- In0.375Al0.5Ga0.125As/Ga0.625In0.375As heterostructure (substrate: InP(001)): HSE06+SOC conduction-band offset (Ga0.625In0.375As minus In0.375Al0.5Ga0.125As) -0.497 eV, valence-band offset (In0.375Al0.5Ga0.125As minus Ga0.625In0.375As) -0.277 eV, calculated E_g(In0.375Al0.5Ga0.125As) 1.38 eV, calculated E_g(Ga0.625In0.375As) 0.602 eV
- Ga0.5In0.5P/Al0.0625In0.9375P heterostructure (substrate: GaAs(001)): HSE06+SOC conduction-band offset (Al0.0625In0.9375P minus Ga0.5In0.5P) -0.241 eV, valence-band offset (Ga0.5In0.5P minus Al0.0625In0.9375P) -0.123 eV, calculated E_g(Ga0.5In0.5P) 1.94 eV, calculated E_g(Al0.0625In0.9375P) 1.58 eV
- Si0.6875Ge0.1875Sn0.125/Ge0.75Si0.25 heterostructure (substrate: Ge0.75Si0.25(001)): HSE06+SOC conduction-band offset (Ge0.75Si0.25 minus Si0.6875Ge0.1875Sn0.125) 0.250 eV, valence-band offset (Si0.6875Ge0.1875Sn0.125 minus Ge0.75Si0.25) -0.141 eV, calculated E_g(Si0.6875Ge0.1875Sn0.125) 0.815 eV, calculated E_g(Ge0.75Si0.25) 0.925 eV
- In0.8125Ga0.1875As0.1875Sb0.8125/In0.25Al0.375Ga0.375Sb on In0.25Al0.375Ga0.375Sb(110): HSE06+SOC conduction-band offset (In0.25Al0.375Ga0.375Sb minus In0.8125Ga0.1875As0.1875Sb0.8125) 0.547 eV, valence-band offset (In0.8125Ga0.1875As0.1875Sb0.8125 minus In0.25Al0.375Ga0.375Sb) 0.209 eV, calculated E_g(In0.25Al0.375Ga0.375Sb) 0.866 eV
- InP/InAs heterostructure (substrate: InAs0.25P0.75(001)): HSE06+SOC conduction-band offset (InAs minus InP) -0.478 eV, valence-band offset (InP minus InAs) -0.499 eV, calculated E_g(InP) 1.30 eV, calculated E_g(InAs) 0.318 eV [measured: the interface of InP with InAs: conduction band offset = 0.5 eV (InP's edge is the higher)]
- Zn0.125Cd0.875Te/Hg0.3125Mg0.6875Se0.625Te0.375 on Zn0.25Cd0.75Te(001): HSE06+SOC conduction-band offset (Hg0.3125Mg0.6875Se0.625Te0.375 minus Zn0.125Cd0.875Te) -0.307 eV, valence-band offset (Zn0.125Cd0.875Te minus Hg0.3125Mg0.6875Se0.625Te0.375) 0.470 eV, calculated E_g(Zn0.125Cd0.875Te) 1.30 eV, calculated E_g(Hg0.3125Mg0.6875Se0.625Te0.375) 1.47 eV
- GaSb0.125As0.875/GaAs heterostructure (substrate: GaAs(110)): HSE06+SOC conduction-band offset (GaAs minus GaSb0.125As0.875) 0.00553 eV, valence-band offset (GaSb0.125As0.875 minus GaAs) 0.225 eV, calculated E_g(GaSb0.125As0.875) 1.07 eV, calculated E_g(GaAs) 1.30 eV
- Hg0.25Zn0.75Se0.625Te0.375/CdSe heterostructure (substrate: GaSb(110)): HSE06+SOC conduction-band offset (CdSe minus Hg0.25Zn0.75Se0.625Te0.375) -0.0864 eV, valence-band offset (Hg0.25Zn0.75Se0.625Te0.375 minus CdSe) 0.600 eV, calculated E_g(Hg0.25Zn0.75Se0.625Te0.375) 0.876 eV, calculated E_g(CdSe) 1.39 eV